Computed values

formula; space group; system; observed; functional; remark; net magnetic moment μ [Bohr magnetons per atom]
K₂CuF₂Br₂; C2/m; -; -; HSE06; -; 0.14
Hf3VCN3; Pmmm; on the lattice of Hf3TiCN3; -; PBEsol; doubtful; 0.19
SrGdZn2Ga2; P-3m1; -; -; LDA+U+SOC; -; 1.18
FeN; I4/mmm; -; -; SCAN+rVV10; -; 0.00
Ti₂Co; I4/mmm; at 8 gigapascals; -; r2SCAN; -; 0.18
LaPdMnGe₂; F222; -; -; PBEsol; -; 0.74
Cr₃Al; Fm-3m; keeping the Co₃Al lattice; -; OFR2; doubtful; 0.71
1T-VSe₂; -; -1.6% biaxial strain parallel to (0001); -; PBEsol; -; 0.11
PdCoIn₂; Fm-3m; -; -; PBEsol+SOC; -; 0.22
Cr2SiMoC4; P3m1; -; -; mBEEF; -; 0.58
YCo₂P₂; I4/mmm; -; -; HSE06; -; 0.36
TiNbO₄; I-4m2; -; -; HSE06; -; 0.15
Ba₂LaRuO₆; R-3; uniaxial [11-20] strain of -1%; -; optB88-vdW; not the ground state; 0.30
LuCoC; P42/mmc; -; -; BEEF-vdW; -; 0.15
Cr₂FeAl; Pmmm; -; -; PBEsol; doubtful; 0.23
rhombohedral LaFeO₃; R-3c; -; LaFeO3 (orthorhombic perovskite, Pnma): saturation moment per atom 0.0088 μB (single crystal, in a saturating field, weak ferromagnetic moment of canted antiferromagnet); r2SCAN; -; 0.99